First-principles data

Sc(SO4)Br in C2/c, monoclinic, gap: HSE06, wavelength: 589, thickness: 500; r²SCAN+rVV10; calculated Kane parameter Ep for the transition across the lowest direct bandgap: 0.19 eV
Cs2P3 in Fmmm, orthorhombic, gap: HSE06, wavelength: 589, thickness: 500; DFT (r2SCAN); calculated Kane parameter Ep for the transition across the lowest direct bandgap: 0.02 eV
Li4Ca3V2N6 in C2/m, monoclinic, gap: HSE06, wavelength: 589, thickness: 500; r²SCAN+rVV10; calculated Kane parameter Ep for the transition across the lowest direct bandgap: 0.05 eV
orthorhombic lanthanum borate, gap: HSE06, wavelength: 589, thickness: 500; DFT (r2SCAN); calculated Kane parameter Ep for the transition across the lowest direct bandgap: 0.00 eV
CaSiN2 in I-42d, gap: HSE06, wavelength: 589, thickness: 500; DFT (r2SCAN); calculated Kane parameter Ep for the transition across the lowest direct bandgap: 0.03 eV
KScSe2 in R-3m, rhombohedral, gap: HSE06, wavelength: 589, thickness: 500; r²SCAN+rVV10; calculated Kane parameter Ep for the transition across the lowest direct bandgap: 2.01 eV
beryllium carbonate in P3_121, trigonal, gap: HSE06, wavelength: 589, thickness: 500; DFT (r2SCAN); calculated Kane parameter Ep for the transition across the lowest direct bandgap: 0.00 eV
Ba2SbCl in Pnma, orthorhombic, gap: HSE06, wavelength: 589, thickness: 500; r²SCAN+rVV10; calculated Kane parameter Ep for the transition across the lowest direct bandgap: 1.80 eV
SnTa2O6 in C2/c, gap: G0W0, wavelength: 589, thickness: 500; r²SCAN+rVV10; calculated Kane parameter Ep for the transition across the lowest direct bandgap: 0.00 eV
BiTeCl in P3m1, gap: HSE06, wavelength: 589, thickness: 500; r²SCAN+D4; calculated Kane parameter Ep for the transition across the lowest direct bandgap: 0.68 eV
LuSBr in Pmmn, orthorhombic, gap: HSE06, wavelength: 589, thickness: 500; r²SCAN+D4; calculated Kane parameter Ep for the transition across the lowest direct bandgap: 0.00 eV
NaLiSi3O7 in C2221, gap: HSE06, wavelength: 589, thickness: 500; DFT (r2SCAN); calculated Kane parameter Ep for the transition across the lowest direct bandgap: 0.07 eV
K2Ga2GeAs4 in Ibam, orthorhombic, gap: HSE06, wavelength: 808, thickness: 500; DFT (r2SCAN); calculated Kane parameter Ep for the transition across the lowest direct bandgap: 0.00 eV
Cs2NaInH6 in Fm-3m, cubic, gap: G0W0, wavelength: 589, thickness: 500; DFT (r2SCAN); calculated Kane parameter Ep for the transition across the lowest direct bandgap: 0.00 eV
CaGe2Cl4 in P-3m1, trigonal, gap: HSE06, wavelength: 589, thickness: 500; r²SCAN+rVV10; calculated Kane parameter Ep for the transition across the lowest direct bandgap: 9.53 eV
YAc3Te6 in R-3c, rhombohedral, gap: HSE06, wavelength: 589, thickness: 500; r²SCAN+rVV10; calculated Kane parameter Ep for the transition across the lowest direct bandgap: 0.14 eV